Computed values

* B2H6 on chlorinated monoclinic HfO2(-111) with 2.3 singly coordinated (terminal) and 6.9 bridging Cl per nm², coverage 0.76 per nm², intact: ωB97M-V//r²SCAN+rVV10 (remark: not checked against measurements) adsorption energy E_ads (negative = exothermic) -0.28 eV